## RaLa2Cr2O7 (I4/mmm)
r2SCAN+U results
in-plane (ab) electron effective mass: 0.74 m_e
effective mass of electrons along the crystallographic c axis: 6.5 m_e

## triclinic C17H15N3OS (P-1)
r2SCAN+rVV10 results
effective mass mn* for electrons 6° away from [11−1]: 4.1 m_e
me* at 28° from a: 5.8 m_e